Calculated properties

Calculations on the EI fragmentation YCl3(C2H4) + e⁻ → [C2H4]⁺ + YCl3 + 2e⁻ (gas phase) with B2GP-PLYP-D3(BJ)//ωB97X-D3(BJ) (remark: not checked against measurements) yield a 0 K thermochemical threshold energy of 11.14 eV.
With B2GP-PLYP-D3(BJ)//ωB97X-D3(BJ), we obtain for the gas-phase dissociative electron attachment e⁻ + Nb(NtBu)Cl2 → NbCl2⁻ + NtBu (remark: not checked against measurements; a ground state's spin is unsure) a 0 K thermochemical threshold energy of 4.44 eV.
With PBE0-D3(BJ)//ωB97X-D3(BJ), we obtain for the gas-phase dissociative ionization e⁻ + VI3 → VI2⁺ + I + 2 e⁻ (remark: not checked against measurements; includes a large, rough spin-orbit shift) a 0 K thermochemical threshold energy of 10.63 eV.
Calculations on the formation of the Al(OAc)2⁺/OAc⁻ ion pair in electron collisions with free Al(OAc)3 molecules with r2SCAN-D4//ωB97X-D3(BJ) (remark: not checked against measurements) yield a 0 K thermochemical threshold energy of 8.26 eV.